| Compound | Case | Functional | Remark | C_Q (e²qQ/h) of ¹⁷O [MHz] |
|---|---|---|---|---|
| InGaZnO4 (amorphous, quench rate = 270 K/ps) | O atom (bonded to 1 In and 2 Ga; 3.85 Å from the defect) at interstitial H (charge -1; as H on metal; nearest metals In at 1.7 Å, Zn at 3.0 Å, Ga at 3.2 Å, Zn at 3.4 Å and Zn at 3.5 Å) | LAK on r²SCAN geometries | such values missed their lab check; a learned potential made the glass; usually not the lowest form at this charge | 4.94 |